Crystal  Case  Functional  Remark  Quadrupole coupling C_Q of ¹¹⁵In [MHz]
amorphous InGaZnO4 (cooled at 3 K/ps)  In atom (bonded to 5 O at 2.07 to 2.16 Å), defect-free, quenched sample 2  LAK on r²SCAN geometries  such values missed their lab check, which had only other elements; a learned potential made the glass  146